First-principles data

Crystal  Symmetry  System  Theory  Remark  Result
KMgYN2  P-4m2  at 1 GPa  DFT (PBEsol)  without LO-TO splitting  highest phonon wavenumber at q = 0 (without LO–TO splitting) 519 1/cm
orthorhombic Cu5NiSn2 intermetallic  Pmm2, orthorhombic  -  PET-OMat-S (machine-learned potential)  -  lowest optical-branch frequency at the BZ center (negative for an imaginary mode) 76.71 1/cm
Nb2Ru4CuAl3  Amm2  +1.6% biaxial strain in the (010) plane  DFT (r2SCAN)  -  theoretical band gap 0.0 eV
GeSnO2  -  freestanding sheet  DFT (PBE)  -  electron affinity (EA) 2.5 eV
GeBiSbS4  -  freestanding sheet, uniaxial ΔL/L0 = +4% along the in-plane direction orthogonal to a shortest lattice vector  vdW-DF  doubtful  E_vac − EF 6.4 eV
GeSiO3  Amm2  -  DFT (PBE)  -  formation energy from the elements -1.9 eV atom⁻¹
LaY2AlO6  P3m1  on the lattice of LaY2ScO6  HSEsol  -  theoretical lowest direct bandgap 4.432 eV
orthorhombic PtSi  -  [001], [100] shear strain component = +1.5%  DFT (PBE)  -  mean nearest-neighbour distance 2.437 Å; shortest bond length from Si to its first coordination sphere 2.423 Å; distance from Si to its farthest first-shell neighbor 2.893 Å
cubic SrTl intermetallic  Pm-3m, cubic  under biaxial strain of -1.2% in the (001) plane  DFT (PBEsol)  without LO-TO splitting  highest phonon wavenumber at q = 0 (without LO–TO splitting) 95 1/cm
YScGaN3  I4mm  -  DFT-LDA  doubtful  effective mass of electrons 0.24 mₑ
hexagonal Be3InPSb2  P-6m2, hexagonal  fixed Be3InPAs2 cell  DFT (r2SCAN)  -  mean nearest-neighbour distance 2.262 Å; avg. NN distance at the Sb site (3 neighbors) 2.369 Å
trigonal magnesium zinc oxide MgZn2O3  P3m1, trigonal  under biaxial strain of -0.75% in the (10-10) plane  rigid-ion Morse (force field)  -  strain energy Es 0.566 meV per atom; average of the two in-plane principal stresses (tension taken as positive) -1.028 GPa
zirconium tin selenide ZrSnSe4  -  freestanding sheet, uniaxial ΔL/L0 = +1% along the in-plane direction orthogonal to a shortest lattice vector  optB88-vdW  -  E_vac − EF 6.2 eV
Rb7CrAs4  Pmn21  -  DFT (PBE)  -  volume 38 Å³/atom
In2BrI  Cm  -  HSE06@PBE  -  theoretical lowest direct bandgap 1.040 eV
trigonal cobalt ruthenium silicide Co2RuSi6  P-3m1, trigonal  -  PET-OMat-S (machine-learned potential)  -  formation energy from the elements -0.4 eV atom⁻¹
monoclinic indium gallium aluminum oxide InGaAl2O6  Cm, monoclinic  -1% axial strain in the [100] direction  HSE06@PBE  -  theoretical lowest direct bandgap 4.631 eV
paraelectric LiNbO3  -  pressurized to 16 GPa  GLLB-SC  -  hole effective mass (harmonic mean over directions) 0.876 mₑ
orthorhombic SrZnAsI  Pmm2, orthorhombic  -  DFT (PBEsol)  -  formation energy from the elements -0.7 eV atom⁻¹
rhombohedral gallium aluminum oxide Ga3AlO6  R3, rhombohedral  under biaxial strain of -3% in the (0001) plane  PET-OMAD-S (machine-learned potential)  -  strain energy Es 25.69 meV per atom; average of the two in-plane principal stresses (tension taken as positive) -14.99 GPa
ZnSn3O4  P4mm  -  DFT-LDA  -  hole effective mass (harmonic mean over directions) 1.017 mₑ
trigonal YbMn2SbBi  P3m1, trigonal  +0.8% axial strain in the [0001] direction  DFT (PBEsol)  -  volume 25 Å³/atom
orthorhombic TaNb3Bi4 intermetallic  Pmm2, orthorhombic  pressurized to 3 GPa  DFT (PBE)  -  distance from Ta to its farthest first-shell neighbor 2.874 Å; ΔV/V -2.546 %
GaNbO4  Pmc21  +0.75% shear strain between [100] and [010]  DFT (PBE)  -  hole effective mass (harmonic mean over directions) 3.751 mₑ